Formula	Space group	Case	Theory	Remark	Result
Be4CdTe5 (beryllium cadmium telluride)	P3m1, no. 156	-	GLLB-SC	-	hole effective mass (harmonic mean over directions) 0.462 m₀
CaLaAuGa	F-43m	-	HSEsol	-	computed bandgap 0.00 eV
AgTlO2 (silver thallium oxide)	R-3m, no. 166	-	BLYP	-	minimum optical phonon frequency ω_min at the Γ point (imaginary modes negative) 65.86 cm^-1
InIrLi2	I4/mmm	-	PET-OMat-S (machine-learned potential)	without LO-TO splitting	highest phonon wavenumber at q = 0 (without LO–TO splitting) 406 cm^-1
Cd2Hg6S5Te3	P3m1, no. 156	-	PET-MAD-S 1.6 (machine-learned potential)	-	G_H 14.44 GPa; polycrystalline Young's modulus (Hill) 39.25 GPa; elastic stiffness coefficient c11 67.12 GPa; elastic stiffness coefficient c12 38.49 GPa; elastic stiffness coefficient c13 31.95 GPa; elastic stiffness coefficient c33 79.38 GPa
Hf2ZrGe2 (hafnium zirconium germanide)	P4/mbm, no. 127	fixed Hf2VGe2 cell	r2SCAN meta-GGA	-	bulk modulus B 205 GPa
Ta-Pt compound Ta3Pt5	Cmmm, no. 65	-	PET-OMat-S (machine-learned potential)	-	bulk modulus B 234 GPa
W3Ge4 (tungsten germanide)	I4/mmm, no. 139	-	DFT (PBEsol)	without LO-TO splitting	highest phonon wavenumber at q = 0 (without LO–TO splitting) 265 cm^-1
Ni-Pt-Al compound Ni2PtAl3	Cmmm, no. 65	-	r2SCAN meta-GGA	-	heat of formation -0.77 eV per atom
Sr2RuZrO6 (strontium ruthenium zirconium oxide)	P4/mmm, no. 123	-	DFT (PBEsol)	doubtful	largest local magnetic moment (spin contribution) 1.242 Bohr magnetons
MgPb5Se6 (magnesium lead selenide)	R32, no. 155	-	DFT (PBEsol)	-	heat of formation -0.52 eV per atom
Ba2ZnPBi	Cmc2_1, no. 36	fixed Ba2ZnAsBi cell	HSE06 hybrid DFT	-	computed bandgap 0.00 eV
Mn3Fe6Ni4Pt2	P-1	-	r2SCAN meta-GGA	doubtful	heat of formation -0.03 eV per atom
Fe-Pd-Ni compound Fe2Pd3Ni3	Pmmm, no. 47	-	DFT-LDA	-	volume 12.0 Å3/atom
Ta-Pt compound TaPt7	C2/m, no. 12	-	SevenNet-l3i5 (machine-learned potential)	-	minimum optical phonon frequency ω_min at the Γ point (imaginary modes negative) 63.04 cm^-1
Ru-Pt-Ni compound Ru3PtNi2	P3m1, no. 156	-	SevenNet-l3i5 (machine-learned potential)	without LO-TO splitting	highest phonon wavenumber at q = 0 (without LO–TO splitting) 316 cm^-1
NiTlS (nickel thallium sulfide)	C2/m, no. 12	-	DFT (PBEsol)	-	volume 19.7 Å3/atom
Ca3ZnO	Pm-3m	-2% biaxial strain in the (110) plane	MACE-MPA-0 (machine-learned potential)	-	total energy per atom referenced to zero strain 5.643 meV per atom; ⟨σ_∥⟩ (tension positive) -1.994 GPa
K2MoOCl5	I4mm	-	HLE17	-	magnetic moment 0.11 μB per atom
W-Cu compound WCu7	Fm-3m, no. 225	fixed WCo7 cell	HSE12s	-	density of states N(E) averaged over approximately E_F ± 0.2 eV 0.329 states/eV per atom; spin polarisation near the Fermi level -8.86 %; largest local magnetic moment (spin contribution) 2.455 Bohr magnetons
Cu-In-Ga compound Cu2InGa4	C2/m, no. 12	(100) biaxial strain, ε = -1.5%	SOGGA	-	density of states N(E) averaged over approximately E_F ± 0.2 eV 0.340 states/eV per atom; ⟨σ_∥⟩ (tension positive) -1.837 GPa
Ti-Ir compound Ti5Ir	P4/mmm, no. 123	-	r2SCAN+D3(BJ)-ATM	-	heat of formation -0.34 eV per atom
Sn4Se3Te	Pm, no. 6	-	DFT-LDA	-	hole effective mass (harmonic mean over directions) 0.315 m₀
LuSiO	R-3m, no. 166	-	r2SCAN meta-GGA	-	volume 16.2 Å3/atom